When Fe4Ni5Pt (Amm2) is calculated with PET-OMat-S (machine-learned potential), the arithmetic mean of the Voigt and Reuss shear moduli is 83.20 GPa, the Young's modulus (Voigt–Reuss–Hill average) is 215.5 GPa, the Poisson's ratio ν_H in the Hill approximation is 0.295, the longitudinal sound speed in the polycrystalline material is 5.317 km s⁻¹, the v_t (polycrystal) is 2.866 km s⁻¹ and the Debye characteristic temperature from elastic data is 419.9 K. We ran PET-OMat-S (machine-learned potential) on Pb5SSe4 (I4/m) and found that its arithmetic mean of the Voigt and Reuss shear moduli is 23.11 GPa, its Young's modulus (Voigt–Reuss–Hill average) is 59.24 GPa, its single-crystal elastic constant C11 is 97.46 GPa, its single-crystal elastic constant C12 is 25.55 GPa, its single-crystal elastic constant C13 is 12.86 GPa and its single-crystal elastic constant C33 is 110.2 GPa. We ran SevenNet-0 (machine-learned potential) on tetragonal Dy2La2Ge2O (I4/mmm, no. 139) and found that its arithmetic mean of the Voigt and Reuss shear moduli is 20.84 GPa, its Young's modulus (Voigt–Reuss–Hill average) is 57.35 GPa, its single-crystal elastic constant C11 is 152.0 GPa, its single-crystal elastic constant C12 is 78.95 GPa, its single-crystal elastic constant C13 is 48.47 GPa and its single-crystal elastic constant C33 is 83.67 GPa. When monoclinic Al7NiPt2Ru4 (C2/m, no. 12) is calculated with PET-OMat-S (machine-learned potential), the arithmetic mean of the Voigt and Reuss shear moduli is 107.3 GPa, the Young's modulus (Voigt–Reuss–Hill average) is 271.1 GPa, the Poisson's ratio ν_H in the Hill approximation is 0.263, the longitudinal sound speed in the polycrystalline material is 6.035 km s⁻¹, the v_t (polycrystal) is 3.422 km s⁻¹ and the Debye characteristic temperature from elastic data is 475.9 K. We ran SevenNet-l3i5 (machine-learned potential) on Y3TiN (Pm-3m) and found that its arithmetic mean of the Voigt and Reuss shear moduli is 31.09 GPa, its Young's modulus (Voigt–Reuss–Hill average) is 82.86 GPa, its single-crystal elastic constant C11 is 134.4 GPa, its single-crystal elastic constant C12 is 56.61 GPa, its single-crystal elastic constant C44 is 26.74 GPa and its Poisson's ratio ν_H in the Hill approximation is 0.333. When monoclinic TiZr4S5 (C2/m, no. 12) is calculated with SevenNet-0 (machine-learned potential), the arithmetic mean of the Voigt and Reuss shear moduli is 38.57 GPa, the Young's modulus (Voigt–Reuss–Hill average) is 103.6 GPa, the Poisson's ratio ν_H in the Hill approximation is 0.343, the longitudinal sound speed in the polycrystalline material is 5.698 km s⁻¹, the v_t (polycrystal) is 2.788 km s⁻¹ and the Debye characteristic temperature from elastic data is 348.3 K. We ran PET-OMat-S (machine-learned potential) on rhombohedral PbIrFeMo (R3m, no. 160) and found that its arithmetic mean of the Voigt and Reuss shear moduli is 52.12 GPa, its Young's modulus (Voigt–Reuss–Hill average) is 142.0 GPa, its single-crystal elastic constant C11 is 256.3 GPa, its single-crystal elastic constant C12 is 136.2 GPa, its single-crystal elastic constant C13 is 121.0 GPa and its single-crystal elastic constant C33 is 273.5 GPa. When tetragonal Al4CoCr3 (P4/mmm, no. 123) is calculated with PET-OMat-S (machine-learned potential), the arithmetic mean of the Voigt and Reuss shear moduli is 75.32 GPa, the Young's modulus (Voigt–Reuss–Hill average) is 187.7 GPa, the single-crystal elastic constant C11 is 188.2 GPa, the single-crystal elastic constant C12 is 76.42 GPa, the single-crystal elastic constant C13 is 104.0 GPa and the single-crystal elastic constant C33 is 164.3 GPa.